compound & symmetry & case & functional & remark & result & lab value \\
\hline
Ge3N4 & I-43d & C_N defect, on 1 of 16 sublattice sites & MS2 & - & calculated max. energy gap near EF 1.448 eV; calculated HOMO-LUMO gap 1.448 eV & - \\
Ge3SSeTe & Cm & S_Se^{0} defect, 24 atoms per supercell, pure elements as reference & MACE-MPA-0 (machine-learned potential) & - & formation enthalpy 0.04 eV & - \\
PtSiTi(110) slab & F-43m & 8.3 Å thick film & DFT (PBE) & - & EA 4.07 eV & - \\
2H-MoSe2 & P63/mmc & Nb_Mo defect, 25% Nb-doped, under +3% (0001) epitaxial strain & r2SCAN meta-GGA & doubtful: the moment doesn't fit the electron count, so bands are partly filled on this k-mesh & net spin magnetic moment per cell 0.807 μ_B; maximum local spin moment 0.512 μ_B & - \\
Cd2MgO4Zn & Amm2 & - & DFT (PBEsol) & - & bulk modulus K 108 GPa & - \\
vacancy-ordered double perovskite Cs2SnCl6 & Fm-3m & - & DFT (PBE) & - & calculated bandgap 2.68 eV & band gap 3.9 eV (vacancy-ordered double perovskite) \\
HfO8TiZr2 & I-4 & Sb_Ti defect, on 1 of 4 sublattice sites & r2SCAN meta-GGA & - & calculated max. energy gap near EF 2.586 eV; calculated HOMO-LUMO gap 0.385 eV & - \\
Be3HgS2Se2(11-20) slab & R3m & 7.3 Å thick film & DFT (PBEsol) & - & VBM depth below vacuum 5.58 eV & - \\
S4SnTi & P3m1 & - & DFT-LDA & - & calculated HOMO-LUMO gap 0.193 eV & - \\
Ga2NbSb2Sc & Amm2 & - & DFT (PBEsol) & - & unit-cell parameter a 3.931 Å; cell parameter along the b axis 3.941 Å; c-axis lattice parameter 15.01 Å; volumetric mass density 7.440 g/cm^3; mean distance to the closest neighbouring atom 2.803 Å; minimum distance between any two atoms 2.783 Å & - \\
PtS4Sn & C2/m & sheet, 2 monolayers & vdW-DF & - & me* 0.59 m_e & - \\
In2GaSb3 & I-4m2 & (100) surface, 6.9 Å film & DFT (PBE) & - & surface energy σ 0.40 J/m2 & - \\
O3Re & P6322 & Ta_Re defect, +1.5% biaxial strain in the (0001) plane, 1/6 doping & PET-MAD-S 1.6 (machine-learned potential) & - & substitution energy -4.07 eV & - \\
2H-S2W & P63/mmc & - & r2SCAN+rVV10 & - & calculated Eg^dir 1.926 eV & smallest direct gap 2.0 eV (300 K, A exciton transition energy, exciton binding not added) \\
Cl2P2TiZr & Pmm2 & - & PBE+D3(BJ) & - & unit-cell parameter a 3.545 Å; cell parameter along the b axis 5.017 Å; c-axis lattice parameter 7.226 Å; volumetric mass density 3.514 g/cm^3; mean distance to the closest neighbouring atom 2.497 Å; mean interlayer distance 7.226 Å & - \\
MnP-type GeNi(100) slab & - & 5.3 Å thick film & DFT (PBEsol) & - & workfunction 4.52 eV & - \\